DFT results

* Y₂CuS (yttrium copper sulfide) (space group P2₁/m, #11): GGA-PBEsol average DOS within approximately ±0.4 eV of the Fermi level 0.581 states/eV per atom
* Mg2Rh4SnGe (space group P4/mmm): r2SCAN meta-GGA average DOS within approximately ±0.4 eV of the Fermi level 0.418 states/eV per atom
* β-Hg (space group I4/mmm), neutral Hg interstitial, 32-atom cell: GGA-PBEsol (remark: doubtful) average DOS within approximately ±0.4 eV of the Fermi level 0.244 states/eV per atom
* Ca-La-Cu compound Ca₂LaCu (space group P4mm, #99), neutral Cu-on-La antisite defect, 32-site supercell: DFT-LDA average DOS within approximately ±0.4 eV of the Fermi level 1.055 states/eV per atom